Within HSE06-D3(BJ)//r2SCAN+rVV10, the reaction Sn-O-H* + LaCp3 → Sn-O-La(C5H5)2* + CpH (next cycle's ligand exchange; following O-H* + SnCl4 → O-SnCl3* + HCl and then O-SnCl3* + H2O → O-SnCl2(OH)* + HCl and then O-SnCl2(OH)* + H2O → O-SnCl(OH)2* + HCl and then O-SnCl(OH)2* + H2O → O-Sn(OH)3* + HCl; the grafted Sn is bonded to one O and one OH of the surface) on OH-terminated α-cristobalite SiO$_{2}$(101) with 4.9 OH nm⁻² as single silanols (calculated in a cell of 1.63 square nanometers) (remark: r2SCAN+rVV10 missed its lab check on barriers; the starting surface has a lower form) is found to have a transition-state energy above the adsorbed reactants of 0.89 eV, an E$_{TS}$ relative to the separated reactants of -0.69 eV and a reverse barrier from the adsorbed products of 0.55 eV.